{"compound": "Co1 Ga4 Ru1 Sc3", "space_group": "P3", "system": "point defect Co(i)^{0}, 27 atoms per supercell", "method": "DFT (r2SCAN)", "largest shift of a host atom [Å]": 0.317}
{"compound": "Co1 La1 Ni1 P2", "space_group": "I-4m2", "method": "DFT-PBEsol", "volume [Å³ per atom]": 15}
{"compound": "La1 Mg1 Ru1", "space_group": "P31m", "system": "point defect Vac(Ru)^{0} (next to 6 La and 3 Mg), relative to the pure elements, supercell of 27 atoms", "method": "r2SCAN+D3(BJ)-ATM", "defect formation energy [eV]": -0.1}
{"compound": "Pd8 Ti1", "space_group": "I4/mmm", "method": "SG4", "density of states within about 0.4 eV of the Fermi level [states/eV per atom]": 0.937}
{"compound": "nickel monoboride (NiB)", "space_group": "I41/amd", "system": "(110)-oriented surface, thickness t = 5.2 Å", "method": "DFT-PBEsol", "surface energy [J/m²]": 1.8}
{"compound": "Ru1 Sn4", "space_group": "Ccce", "system": "(110)-oriented surface, thickness t = 11.0 Å", "method": "DFT (r2SCAN)", "work function [eV]": 4.3}
{"compound": "A15 Ti3Ir", "system": "point defect Bi(Ti), 1/24 substitution", "method": "DFT (r2SCAN)", "density of states within about 0.4 eV of the Fermi level [states/eV per atom]": 1.173}
{"compound": "Ga4 S1 Te3", "space_group": "P-3m1", "system": "point defect Cd(Ga) (site 2 of 4), 1/24 substitution", "method": "r2SCAN+D3(BJ)", "lattice constant a [Å]": 3.977, "lattice constant c [Å]": 32.86, "mean distance from the doped site to its 4 nearest neighbours [Å]": 2.711, "change in volume per atom [%]": -0.020}
{"compound": "Y3ScRh4Te4", "space_group": "P-43m", "method": "SCAN", "remark": "doubtful: it includes the strain energy of another functional's geometry", "energy of mixing from ScRhTe and YRhTe in the F-43m structure [meV/atom]": 8.183}
{"compound": "V3MnGa2C2", "space_group": "P3m1", "system": "neutral C vacancy (next to 6 V), 32-atom cell", "method": "DFT (r2SCAN)", "density of states within about 0.4 eV of the Fermi level [states/eV per atom]": 0.533, "spin polarisation near the Fermi level [%]": -10.21, "largest spin moment on one atom [μB]": 2.758}
{"compound": "Co3 Ge2 Sn1", "space_group": "P6/mmm", "system": "point defect Co(Sn)^{0}, 36 atoms per supercell", "method": "DFT (r2SCAN)", "density of states within about 0.4 eV of the Fermi level [states/eV per atom]": 0.497, "spin polarisation near the Fermi level [%]": -11.14, "net spin moment of the cell [μB]": 5.157, "largest spin moment on one atom [μB]": 2.411}
{"compound": "Nb1 W1", "space_group": "P4/nmm", "system": "(001)-oriented surface, thickness t = 19.4 Å", "method": "DFT (r2SCAN)", "surface energy [J/m²]": 3.0}